According to DFT (r2SCAN), sodium uranium neptunium nitride (Na4U3NpN8) [R-3m] has a m_n* parallel to the (001) plane of 20 m_e and an electron effective mass along [001] of 28 m_e.

According to DFT (r2SCAN), the Sr-Zn-Ga compound Sr4ZnGa3 [Imm2] has a density of states at the Fermi level of 0.90 per eV per atom.

According to DFT (r2SCAN), the Ba-Ag-Al compound Ba3AgAl [P21/m] has an electric field gradient (EFG) V_zz at silver nuclei of 3.66 ×10²¹ V/m², an asymmetry parameter η of the Ag EFG tensor of 0.60, an electric field gradient (EFG) V_zz at aluminum nuclei of 1.53 ×10²¹ V/m², an asymmetry parameter η of the Al EFG tensor of 0.69, an absolute value of the nuclear quadrupole coupling constant of aluminum of 5.43 MHz and a highest ν_NQR(Al) of 1.51 MHz.

At the r²SCAN+rVV10 level, Hf(SO4)2·4H2O [Fddd] shows an absolute value of the nuclear quadrupole coupling constant of sulfur of 2.75 MHz and a highest ν_NQR(S) of 1.41 MHz.

At the DFT (r2SCAN) level, Sc5Sb4Se [Immm] shows a density of states at the Fermi level of 0.26 per eV per atom.

At the r²SCAN+rVV10 level, SrCaAsI [R3m] shows an avg. Bader charge (Sr) of 1.44 e, an avg. Bader charge (Ca) of 1.45 e, an avg. Bader charge (As) of -2.03 e and an avg. Bader charge (I) of -0.86 e.

According to DFT (r2SCAN), the Ba-Sr-La-Pd compound BaSr2LaPd [P4/mmm] has an absolute value of the nuclear quadrupole coupling constant of strontium of 69.7 MHz, a highest ν_NQR(Sr) of 11.6 MHz, an electric field gradient (EFG) V_zz at lanthanum nuclei of -8.77 ×10²¹ V/m², an asymmetry parameter η of the La EFG tensor of 0.00, an absolute value of the nuclear quadrupole coupling constant of lanthanum of 43.7 MHz and a highest ν_NQR(La) of 9.36 MHz.

At the r²SCAN+rVV10 level, PuSbTe [P4/nmm] shows a magnitude of m_s(Pu) with SOC of 4.77 μB.